{"compound": "C-type yttrium sesquioxide", "system": "vacancy–H complex (V_Y–H_i), charge -1, spin 1/2, on the Y site with 6 O at a mean 2.28 Å, about C1 symmetry, nucleus: O with 4 Y at 2.28 to 2.35 Å, 2.81 Å from the atom with the most spin", "method": "hybrid DFT (HSE06)", "remark": "this charge is never the stable one", "¹⁷O principal hyperfine coupling constant (smallest in magnitude) [MHz]": -2.37, "intermediate-magnitude principal value of the ¹⁷O hyperfine tensor [MHz]": -2.49, "¹⁷O A-tensor eigenvalue of largest magnitude [MHz]": -35.9, "core-polarization contribution to the ¹⁷O isotropic hyperfine coupling constant [MHz]": 9.43}
{"compound": "hydroxylated monoclinic (-111) HfO2 with surface densities of 2.3 × 10¹⁴ cm⁻² terminal OH, 2.3 × 10¹⁴ cm⁻² bridging OH and 2.3 × 10¹⁴ cm⁻² H2O", "system": "surface O atom (bonded to H and Hf, and to Hf of the adsorbate; accepting an H bond from O; 0.3 Å below the adsorbate-free surface's top heavy atom) beside intact adsorbed Hf(NMe2)4, at a coverage of 0.76/nm²", "method": "HSE06 ΔSCF on r²SCAN+rVV10 geometries", "remark": "its lab check passed, but had no case like this; at best metastable, as a reacted form is lower; a bond of the surface opens", "BE(O 1s) relative to E_vac of the surface prior to adsorption (single-line experimental calibration) [eV]": 536.06, "XPS chemical shift of O 1s from the substrate component [eV]": 1.34}
{"compound": "ZB gallium monoarsenide", "system": "Ta substitutional on Ga (Ta_Ga), M_tot = 1 μ_B at q = +1, M_tot = 2 μ_B at q = 0", "method": "hybrid DFT (HSE06)", "remark": "such energies were too low in their lab check", "E_em^vert (e⁻ capture, initial q = +1) [eV]": 0.70, "vertical optical ionization energy, electron to the conduction band, initial charge state 0 [eV]": 0.88, "classical (Franck-Condon) emission energy for radiative hole capture at charge 0 [eV]": 0.47, "vertical valence-band-to-defect transition energy, initial charge +1 [eV]": 0.65}
{"compound": "elementary step cyclo[CH(SiH2)CHCHCHCH]_ads → Cp_ads + SiH2_ads at the cobalt/silicon-terminated CoSi2(110) surface", "method": "RPBE//rev-vdW-DF2", "remark": "not checked against measurements", "ΔE of reaction with adsorbates at infinite separation [eV]": 0.12}
{"compound": "F dopant at the O site of amorphous In-Ga-O with cation ratio In:Ga = 1:2", "system": "q = +1, fluoride, d(F–Ga) = 1.98 Å, 1.98 Å", "method": "DFT (r2SCAN)", "remark": "a learned potential made the glass", "largest harmonic vibrational wavenumber with only the defect atoms free to move [cm^-1]": 371, "net atomic charge of that F from Bader analysis [e]": -0.79}
{"compound": "F-covered α-cristobalite SiO2(101) (F coverage = 4.9 nm⁻²)", "system": "N atom (bonded to 2 C and Hf, and to Si of the surface) of intact adsorbed Hf(NEtMe)4, at a coverage of 0.61/nm²", "method": "PBEsol ΔSCF on r²SCAN+rVV10 geometries", "remark": "its lab check passed, but had no case like this", "BE(N 1s) relative to E_vac of the surface prior to adsorption (single-line experimental calibration) [eV]": 405.10}
{"compound": "NiSi(010) surface step SiClCH2CHCH2(ad) → SiCH2CHCH2(ad) + Cl(ad) (Ni/Si-terminated, cell edges b < a < c)", "method": "optB88-vdW//rev-vdW-DF2", "remark": "not checked against measurements", "ΔE of reaction with adsorbates at infinite separation [eV]": 0.11}
{"compound": "rhombohedral BaTiO3", "space_group": "R3m", "system": "Na on Ba's site, in the growth that favours it most, with chemical potentials relative to the elements of -2.38 eV for Na and -5.73 eV for Ba", "method": "r²SCAN with HSE06 band edges", "remark": "not checked against measurements", "E_form at the VBM (q = +1) [eV]": 1.17, "E_form at the VBM (q = -1) [eV]": 2.46, "defect formation enthalpy with the Fermi energy at midgap [eV]": 0.49}
{"compound": "Si dangling bond (backed by two Si and one O) with Sb in place of the Si near the interface of SiO2 on Si0.75Ge0.25(001) strained to Si", "system": "0.8 Å deep in Si0.75Ge0.25, measured from interface 2", "method": "hybrid DFT (HSE06)", "remark": "one site in one model; not checked against measurements", "passivation reaction energy (negative if exothermic) exchanging atoms with rhombohedral Sb and Si (Fermi level at mid-gap of Si0.75Ge0.25) [eV]": 0.34}
{"compound": "beta-Ga2O3", "space_group": "C2/m", "system": "Li on Ga's site next to N on O's site, charge +1, spin 1, on the Ga site with 4 O at a mean 1.84 Å and the O site with 3 Ga at a mean 1.91 Å, about C1 symmetry, nucleus: Ga with 5 O at 1.92 to 2.04 Å and 1 N at 2.20 Å, 2.2 Å from the atom with the most spin", "method": "hybrid DFT (HSE06)", "remark": "the isotropic part lacks core polarization", "A_iso(⁶⁹Ga) [MHz]": 36.7, "axial hyperfine coupling constant b of ⁶⁹Ga (with A∥ = a + 2b) [MHz]": 8.13}
{"compound": "Sc-substituted polar orthorhombic HfO2 with Sc on 6.25% of cation sites and 1.56% of the O sites vacant to compensate it", "system": "ε_xx = ε_yy = 0% referred to the polar phase's (111) plane, this phase's own lowest-energy orientation, one SQS realization, Hf30Sc2O63", "method": "HSE06 on r²SCAN+rVV10 geometries", "remark": "not checked against measurements", "calculated band gap (counting any defect levels) [eV]": 5.1}
{"compound": "3-atom cobalt nucleus on the clean InP(110) surface", "system": "lowest energy found, reactions with the surface allowed", "method": "r²SCAN+rVV10", "remark": "may include a change of the surface itself; an atom lies within the surface; it reacts with the surface, and a lower structure may well be missing", "cluster net charge from Bader analysis [e]": 0.98}
{"compound": "hydroxylated monoclinic ZrO2(-111) at 2.3 terminal OH nm⁻², 2.3 bridging OH nm⁻² and 2.3 H2O nm⁻²", "system": "etch step *Zr + *OH + HF(g) + HF(g) → *Zr-F + HF(g) + H2O(g) (HF turning OH into H2O, with a second HF as the proton's relay), cell area 1.33 nm²", "method": "r²SCAN+rVV10", "remark": "not checked against measurements; the product is barely a minimum", "relative energy of the adsorbed product state (separated reactants = 0) [eV]": -1.85, "energy to remove the two co-adsorbed product molecules to the gas phase [eV]": 1.34}
{"compound": "an O vacancy near the interface of SiO2 on relaxed Si0.25Ge0.75(001)", "system": "0.4 Å into the Si0.25Ge0.75 from interface 2, at a site bonded to 2 Si, Fermi level at the VBM of Si0.25Ge0.75, against O2 molecules", "method": "hybrid DFT (HSE06)", "remark": "one site in one model; not checked against measurements", "defect formation energy E_f for q = 0 [eV]": 4.47}
{"compound": "one Mn adatom on bare c-TaN(100) (distorted)", "method": "transition-state theory on rev-vdW-DF2", "remark": "the same calculation in r2SCAN+rVV10 missed its lab check on barriers; a soft, vacancy-free slab, unlike the real crystal; the prefactor is assumed, and may be tenfold off", "rate constant k_hop(25 °C) per path, second easiest direction [s⁻¹]": 91000, "rate constant k_hop(100 °C) per path, second easiest direction [s⁻¹]": 2.8e+06, "rate constant k_hop(250 °C) per path, second easiest direction [s⁻¹]": 1.4e+08, "rate constant k_hop(400 °C) per path, second easiest direction [s⁻¹]": 1.2e+09}
{"compound": "gas-phase ion-pair formation e⁻ + Sb(SiMe3)Cl2 → Sb(SiMe3)Cl⁺ (rearranged) + Cl⁻ + e⁻", "method": "r²SCAN-D4//ωB97X-D3(BJ)", "remark": "not checked against measurements", "reaction threshold energy from thermochemistry at 0 K [eV]": 7.10}